Simulation summary

[r2SCAN] Y3Mg2CrS8 (No. 166): shear modulus of elasticity = 27 GPa, Young's modulus (Y) = 72 GPa
[r²SCAN+D4] Zr2TaTe6 (No. 12): calculated density = 6.93 g cm⁻³, energy relative to competing phases = 29 meV atom⁻¹, N(EF) = 0.40 per eV per atom
[r2SCAN] LaMg2Ag4 (No. 139): net spin moment = 0.00 Bohr magnetons per atom
[an optimally tuned hybrid (PBE-based, with a spin-orbit correction)] K3BrCl2 (No. 164): calculated difference between the minimum direct gap and the fundamental gap with the optimally tuned hybrid functional = 0.00 eV